Calculated properties

| crystal | symmetry | functional | result |
|---|---|---|---|
| TiV3Al2C2 | P3m1 | DFT-r2SCAN | free-carrier plasma frequency 3.21 eV; √⟨v_F²⟩ 2.98 ×10⁵ m/s; ρ·λ 16.1 ×10⁻¹⁶ Ω m²; minimum plasma frequency 1.76 eV; largest principal plasma frequency 3.73 eV; product of bulk resistivity and mean free path (ρ0λ) along the optimal axis 12.3 ×10⁻¹⁶ Ω m² |
| BiPt9Y2 | P4/mmm, tetragonal | DFT-r2SCAN | B0 186 GPa |
| EuRbSb | P4/nmm, tetragonal | r2SCAN+rVV10 | centre of gravity of the occupied Sb 5s states with respect to the top of the valence band -8.64 eV; occupation n_5p per Sb atom 4.2; centre of gravity of the occupied Sb 5p states with respect to the top of the valence band -1.76 eV |
| C6H18Cl2N2O4 | P1, triclinic | r2SCAN+rVV10 | average QTAIM atomic volume of C 7.0 Å^3; average QTAIM atomic volume of H 4.1 Å^3; average QTAIM atomic volume of O 17.5 Å^3; average QTAIM atomic volume of N 12.4 Å^3; average QTAIM atomic volume of Cl 33.9 Å^3 |
| MnGe13Si17P | Pm | DFT-r2SCAN | average QTAIM atomic volume of Mn 15.2 Å^3; average QTAIM atomic volume of Ge 22.8 Å^3; average QTAIM atomic volume of Si 20.0 Å^3; average QTAIM atomic volume of P 25.7 Å^3 |
| BaNi3Si2 | P63/mmc, hexagonal | DFT-r2SCAN | free-carrier plasma frequency 4.75 eV; √⟨v_F²⟩ 4.93 ×10⁵ m/s; ρ·λ 12.4 ×10⁻¹⁶ Ω m²; minimum plasma frequency 1.40 eV; largest principal plasma frequency 5.74 eV; product of bulk resistivity and mean free path (ρ0λ) along the optimal axis 8.76 ×10⁻¹⁶ Ω m² |
| AlBa2S5Sc | Cmc21, orthorhombic | r2SCAN+rVV10 | dNN(Al–S) 2.20 Å; dNN(Sc–S) 2.45 Å; dNN(Ba–S) 3.09 Å |
| IrNi4Ti5 | P4/mmm, tetragonal | DFT-r2SCAN | spectral reflectance R(λ) at 450 nm 50 %; spectral reflectance R(λ) at 550 nm 42 %; spectral reflectance R(λ) at 633 nm 39 %; spectral reflectance R(λ) at 650 nm 41 % |
| Ca3GeO | Pnma | r2SCAN shifted to the HSE06 gap | refractive index along the a axis at 589 nm 3.37; refractive index along the b axis at 589 nm 3.40; nc(589 nm) 3.41 |
| Cs3H5Zn | I4/mcm, tetragonal | DFT-r2SCAN | stiffness coefficient c11 21.1 GPa; stiffness coefficient c12 8.6 GPa; stiffness coefficient c13 8.5 GPa; stiffness coefficient c33 29.8 GPa; stiffness coefficient c44 9.5 GPa; stiffness coefficient c66 10.3 GPa |
| Eu7H12Cl2 | P-6 | DFT-HSE06 | computed Eg^dir 2.33 eV |
| Ba2Ca3Sr2 | P-1, triclinic | DFT-r2SCAN | stiffness coefficient c24 -0.3 GPa; stiffness coefficient c25 3.5 GPa; stiffness coefficient c26 -2.2 GPa; stiffness coefficient c34 0.2 GPa; stiffness coefficient c35 -4.2 GPa; stiffness coefficient c36 3.1 GPa |